Computed values

Calculations on As3PTe6 in Pm with HSE12s (remark: doubtful: it includes the strain energy of another functional's geometry) yield an energy of mixing from As2Te3 and P2Te3 in the R-3m structure of -7.417 meV/atom.

With rSCAN, we obtain for AsP3Te6 in Pm (remark: doubtful: it includes the strain energy of another functional's geometry) an energy of mixing from As2Te3 and P2Te3 in the R-3m structure of -11.63 meV/atom.